{"compound": "non-crystalline InGaZnO4 formed by cooling at 270 kelvin per picosecond", "system": "Zn atom (bonded to 4 O; 3.51 Å from the defect) at interstitial H (charge -1; as H on metal; nearest metals Zn at 1.7 Å, In at 1.9 Å, Ga at 2.9 Å, In at 3.1 Å and Ga at 3.5 Å)", "method": "DFT (r2SCAN)", "remark": "not checked against measurements; a learned potential made the glass; usually not the lowest form at this charge; includes a lasting rearrangement of the glass; without the cell's charged background, about 0.2 eV higher per unit of positive charge; with the core hole its sign may differ", "initial-state Zn 1s core-level shift (CLS) from the mean Zn binding energy in the defect-free film [eV]": -0.41, "initial-state contribution to the Zn 1s binding energy shift, referenced to the same atom with no defect present [eV]": -0.01}